Simulation summary

Q: What does DFT (PBEsol) give for Cu5W (Cmmm)?
A: The Debye temperature from elastic wave velocities is 326.8 K.

Q: What does vdW-DF3-opt2 give for GaCuSeTe (I212121) (under biaxial strain of +1.6% in the (100) plane)?
A: The V/N is 25.0 Å³ per atom.

Task: estimate the DFT (r2SCAN) result for Al2ZnLaSi (Fmm2).
Answer: V/N 19.4 Å³ per atom

Task: estimate the HISS result for Zn3Pt2Sc (P6/mmm) (under biaxial strain of +1% in the (0001) plane).
Answer: DOS near EF (about ±0.2 eV) 0.481 states/eV per atom, energy relative to the unstrained structure 1.823 meV/atom and mean biaxial stress (tension positive) 1.981 GPa